Calculated properties

Al3Fe8 (R-3m) | PBEsol (remark: without LO-TO splitting) | highest optical phonon frequency at Γ: 400 cm-1
PtV8 (I4/mmm) | MEAM (force field) (remark: without LO-TO splitting) | highest optical phonon frequency at Γ: 272 cm-1
V2Pd3 (I4/mmm) | PBEsol (remark: without LO-TO splitting) | highest optical phonon frequency at Γ: 285 cm-1
AsIn5NP3 (R3m) | PET-OMat-S (machine-learned potential) (remark: without LO-TO splitting) | highest optical phonon frequency at Γ: 482 cm-1
GaRuScZr (P4mm) | PET-OMAD-S (machine-learned potential) (remark: without LO-TO splitting) | highest optical phonon frequency at Γ: 270 cm-1
Sc5Ir4In (P4/mmm) | PET-OMat-S (machine-learned potential) (remark: without LO-TO splitting) | highest optical phonon frequency at Γ: 340 cm-1
InPt3Rh (Cmcm) | MACE-MPA-0 (machine-learned potential) (remark: without LO-TO splitting) | highest optical phonon frequency at Γ: 178 cm-1
MoSiTa (P-62m) | PET-OMat-S (machine-learned potential) (remark: without LO-TO splitting) | highest optical phonon frequency at Γ: 449 cm-1
AuPSr (I4_1md) | PBEsol (remark: without LO-TO splitting) | highest optical phonon frequency at Γ: 309 cm-1
AlCo3Sc2 (P6_3/mmc) | PBEsol (remark: without LO-TO splitting) | highest optical phonon frequency at Γ: 393 cm-1
NbO4Rh (P2/c) | MACE-MPA-0 (machine-learned potential) (remark: without LO-TO splitting) | highest optical phonon frequency at Γ: 676 cm-1
NbPd (P4/mmm) | PET-MAD-S 1.6 (machine-learned potential) (remark: without LO-TO splitting) | highest optical phonon frequency at Γ: 207 cm-1
CaIn2Pd4 (P4_2/mnm) | PET-OMAD-S (machine-learned potential) (remark: without LO-TO splitting) | highest optical phonon frequency at Γ: 215 cm-1
CdRaSb2Sr (Cmc2_1) | PBEsol (remark: without LO-TO splitting) | highest optical phonon frequency at Γ: 151 cm-1
Al3Sc3Si2Zn (P-62m) | MACE-MPA-0 (machine-learned potential) (remark: without LO-TO splitting) | highest optical phonon frequency at Γ: 332 cm-1
MgNiSn2 (Cmmm) | PBEsol (remark: without LO-TO splitting) | highest optical phonon frequency at Γ: 250 cm-1
GeRu5Ti4 (P4/mmm) | PBEsol (remark: without LO-TO splitting) | highest optical phonon frequency at Γ: 368 cm-1
ordered HfSe0.5Te1.5 (Pm) | rVV10 (remark: without LO-TO splitting) | highest optical phonon frequency at Γ: 184 cm-1
GaTeY2 (R-3m) | r2SCAN (remark: without LO-TO splitting) | highest optical phonon frequency at Γ: 196 cm-1
Mg2AuGaSe4 (I-42m) | PBEsol (remark: without LO-TO splitting) | highest optical phonon frequency at Γ: 282 cm-1
As2In5N2Sb (R3m) | PET-OMAD-S (machine-learned potential) (remark: without LO-TO splitting) | highest optical phonon frequency at Γ: 511 cm-1
GaMgNiRu (F-43m) | MACE-MPA-0 (machine-learned potential) (remark: without LO-TO splitting) | highest optical phonon frequency at Γ: 305 cm-1
ScSb3Se4Te2 (Cm) | PET-OMat-S+D3(BJ) (machine-learned potential) (remark: without LO-TO splitting) | highest optical phonon frequency at Γ: 229 cm-1
Ga4In5Zn (C2/m) | PET-OMat-S (machine-learned potential) (remark: doubtful: it relaxed to a cell whose proportions differ from the given one's by over 8%; without LO-TO splitting) | highest optical phonon frequency at Γ: 159 cm-1